A sheet of WMoTe4 (+1.2% biaxial strain in its plane) was studied in LDA+SOC, where its calculated VBM–CBM gap equals 0.77 eV.